DFT results

When Y2NiRhAl4 (Amm2) is calculated with r²SCAN, the formation enthalpy is -0.78 eV/atom.
We ran r²SCAN on ScZrMo2C3 (Cm) and found that its formation enthalpy is -0.51 eV/atom.
When Cs2LaCeS4 (P2/m) is calculated with r²SCAN+rVV10, the formation enthalpy is -2.16 eV/atom.
We ran r²SCAN on Li3ScF6 (P-3c1) and found that its formation enthalpy is -3.60 eV/atom.
When VIr3In2 (P4/mmm) is calculated with r²SCAN, the formation enthalpy is -0.29 eV/atom.
When KAlF4 (P2_1/m) is calculated with r²SCAN, the formation enthalpy is -3.65 eV/atom.
We ran r²SCAN+rVV10 on Ba2AgBi (Fm-3m) and found that its formation enthalpy is -0.79 eV/atom.
When BaPuF5 (P4/mmm) is calculated with r²SCAN, the formation enthalpy is -4.18 eV/atom.
We ran r²SCAN+U+rVV10 on Tl6Fe3Cl14 (P1) and found that its formation enthalpy is -1.14 eV/atom.
When Cs4AuICl2 (I4/mmm) is calculated with r²SCAN+rVV10, the formation enthalpy is -1.61 eV/atom.
We ran r²SCAN on Rh2ZnAl (P4/mmm) and found that its formation enthalpy is -0.86 eV/atom.
We ran r²SCAN+rVV10 on La3FeBi (Pm-3m) and found that its formation enthalpy is -0.42 eV/atom.
When Hf2Ti3Bi2 (C2/m) is calculated with r²SCAN, the formation enthalpy is -0.18 eV/atom.
When Mg3Ag4Ga2 (C2/m) is calculated with r²SCAN, the formation enthalpy is -0.13 eV/atom.
When K2Na2Sb2F10·3H2O (Cmcm) is calculated with r²SCAN, the formation enthalpy is -2.17 eV/atom.
We ran r²SCAN+rVV10 on C10H10N2O6 (P21/c) and found that its formation enthalpy is -0.46 eV/atom.
When Rb3TlU2Te6 (C2/m) is calculated with r²SCAN+rVV10, the formation enthalpy is -1.07 eV/atom.
When BaPa4O10 (R-3m) is calculated with r²SCAN, the formation enthalpy is -3.80 eV/atom.
When Ba3La3ScSe8 (R-3m) is calculated with r²SCAN+rVV10, the formation enthalpy is -2.24 eV/atom.
When Ag5SiTe6 (C2/m) is calculated with r²SCAN+rVV10, the formation enthalpy is -0.02 eV/atom.
We ran r²SCAN on SrCu2F8 (I-4) and found that its formation enthalpy is -2.31 eV/atom.
We ran r²SCAN on YMg2Ga4 (C2/c) and found that its formation enthalpy is -0.39 eV/atom.
When Mn2Pt6Zn (P4_2/mnm) is calculated with r²SCAN, the formation enthalpy is -0.52 eV/atom.
When C11H16BNO4 (P2_1) is calculated with r²SCAN+rVV10, the formation enthalpy is -0.43 eV/atom.
We ran r²SCAN on Tm5S7 (C2/m) and found that its formation enthalpy is -2.38 eV/atom.
We ran r²SCAN on Sc2ZnGa9 (P4/mmm) and found that its formation enthalpy is -0.26 eV/atom.
We ran r²SCAN on BaPtH4 (Immm) and found that its formation enthalpy is -0.65 eV/atom.
We ran r²SCAN on Ba2AgSn7 (P-4m2) and found that its formation enthalpy is -0.33 eV/atom.
When Sc2TiNi2 (Immm) is calculated with r²SCAN, the formation enthalpy is -0.31 eV/atom.
When ScTaPt2 (Amm2) is calculated with r²SCAN, the formation enthalpy is -0.94 eV/atom.
We ran r²SCAN on Mg2TaAlB8 (P6/mmm) and found that its formation enthalpy is -0.35 eV/atom.
When K2HgGeTe4 (I-42m) is calculated with r²SCAN+rVV10, the formation enthalpy is -0.63 eV/atom.